First-principles data

Calculations on Sb on N's site in wurtzite AlN in P63mc (charge -1, spin 1/2, about Cs symmetry) with r²SCAN on HSE06 geometries yield a spin population summed over all Al atoms of 0.63 electrons, a spin population summed over all N atoms of 0.38 electrons and a spin population summed over all Sb atoms of 0.00 electrons.